Simulation summary

crystal	symmetry	case	theory	remark	result
HfNbCN	P3m1, trigonal	-	r2SCAN+SOC	doubtful: it includes the strain energy of another functional's geometry	energy of formation -1.21 eV/atom
VPtGa	Cmcm, orthorhombic	-	r²SCAN	-	lattice constant a 4.342 Å; lattice constant b 7.593 Å; lattice constant c 5.378 Å
Zr3GeO8	I-42m	Sn substituting for Zr (8-fold site), 1 in 12	HSE06	-	substitution energy 6.74 eV
LuRhSn(101̄0) surface	P6̄2m, hexagonal	19.5 Å thin film	HSE12s	-	work function 3.86 eV
La₂TaNbO₈	C2, monoclinic	nitrogen-on-oxygen substitution (site 1 of 4), substitution level 1/16	PBEsol	doubtful	largest spin moment on one atom 0.456 μB
Nb₅Se₄	I4/m, tetragonal	lead-on-niobium substitution (7-fold site), substitution level 1/15	r²SCAN	-	density of states within about 0.4 eV of the Fermi level 0.501 states/eV per atom
Ta2MnOs	P4/mmm	-	PBEsol	-	volume 14.8 Å³/atom
BaPtBi3	Pmn21	-	vdW-DF3-opt2	doubtful: it includes the strain energy of another functional's geometry	energy of formation -0.50 eV/atom
Ti₄MoNi	P4/mmm, tetragonal	-	WC	-	density of states within about 0.2 eV of the Fermi level 1.432 states/eV per atom
Fe₄NiAl₅	P4/mmm, tetragonal	platinum-on-nickel substitution, substitution level 1/4	PBEsol	-	substitution energy -0.63 eV
B₅P₂AsSb₂	P1, triclinic	-	r²SCAN	-	energy of formation -0.03 eV/atom
marcasite-type nickel diselenide(001) surface	-	9.1 Å thin film	SCAN+rVV10	-	density of states within about 0.2 eV of the Fermi level 0.709 states/eV per atom